Simulation summary

[r²SCAN] SrSi6 (Cmcm, #63): density of electronic states g(E) within roughly 0.4 eV on either side of the Fermi level = 0.273 states/eV per atom
[HSE06] Zn4S3Se (Cm, #8): computed maximum gap around the Fermi energy = 2.927 eV, computed highest occupied to lowest unoccupied eigenvalue gap = 2.927 eV
[r²SCAN] YInAl4N6 (Cm), Ge substituting for Al (site 1 of 2), 1 in 12: substitution energy = 4.16 eV
[PBEsol] Th5Pb4 (P63/mcm), Bi substituting for Pb (8-fold site), 1 in 16: density of electronic states g(E) within roughly 0.4 eV on either side of the Fermi level = 0.883 states/eV per atom
[PBEsol] Sc6IrSb2 (P-62m), (10-10) surface, 6.6 Å film: density of electronic states g(E) within roughly 0.2 eV on either side of the Fermi level = 1.275 states/eV per atom
[r²SCAN] TiNiSi (P-62m, #189), neutral silicon vacancy (next to 6 Ni and 3 Ti), 27-atom cell, μi = μi(pure element): E_form = 2.61 eV
[r²SCAN] Hg3S2Te (Cc, #9) (remark: doubtful: two programs disagree under PBEsol): enthalpy of formation = -0.18 eV per atom
[PBEsol] Zr5RuFe4 (P4/mmm), (101) surface, 9.3 Å film: work function Φ = 3.90 eV
[LDA] Zr3CuAl3Ge2 (P-62m, #189), substitutional silicon on the germanium site, on 1 of 6 sublattice sites: density of electronic states g(E) within roughly 0.4 eV on either side of the Fermi level = 0.379 states/eV per atom
[optB88-vdW] La6CO5 (C2/m, #12), neutral oxygen vacancy (site 3 of 3), 36-atom cell, μi = μi(pure element) (remark: doubtful: it includes the strain energy of another functional's geometry): E_form = 7.12 eV
[r²SCAN] Sn5BiSe6 (C2/m), In substituting for Sn (site 3 of 3), 1 in 20: average nearest-neighbor distance at the 6-coordinate dopant site = 3.135 angstrom
[r²SCAN] TiFe2In (P4/mmm, #123) (remark: doubtful): magnetization M = 0.84 μB per atom
[HSE06] In7AsSb6 (R3m), neutral Sb vacancy (site 4 of 6), 42-atom cell, from the pure elements (remark: doubtful: it includes the strain energy of another functional's geometry): E_form = 2.83 eV
[PBEsol] LaZr2Sn (Cmcm), (001) surface, 8.8 Å film: work function Φ = 3.36 eV
[r2SCAN+SOC] (001) WPd4 surface (I4/m, #87), slab thickness = 9.6 Å: work function Φ = 4.89 eV
[HSE12] Pb8Se3Te2S3 (P2/m, #10): computed electronic band gap = 0.79 eV
[PBEsol] KTl2TaSe4 (I-42m): mean clamped-ion dielectric constant = 6.933, directionally averaged long-wavelength refractive index = 2.633
[r²SCAN] Fr2RbGaF6 (Fm-3m, #225), neutral fluorine vacancy, 30-atom cell, μi = μi(pure element): E_form = 6.05 eV
[r2SCAN+SOC] Sr2Mg4SnGe3 (P-4m2), neutral Mg vacancy (site 3 of 3), 30-atom cell, from the pure elements: E_form = 0.61 eV
[PBEsol] K2MgGeSe4 (I-42m, #121) (remark: doubtful): hole effective mass (harmonic mean over directions) = 0.803 m_0
[PBEsol] Ba2Pd6SnSb (C2/m, #12): density of electronic states g(E) within roughly 0.4 eV on either side of the Fermi level = 0.450 states/eV per atom
[PET-OMat-S (machine-learned potential)] hexagonal Na3P (P63/mmc), (10-10) surface, 17.1 Å film: γ_surf = 0.72 J m⁻²
[SevenNet-l3i5+D3(BJ) (machine-learned potential)] HfSe5 (Cmcm, #63): shear modulus (VRH average) = 8.81 GPa, E_VRH = 23.83 GPa, highest Γ-point phonon frequency of the simulation cell = 259.2 cm-1, Hill-averaged Poisson ratio = 0.353
[r²SCAN] Na6MgSn2 (C2/m): density of electronic states g(E) within roughly 0.2 eV on either side of the Fermi level = 0.050 states/eV per atom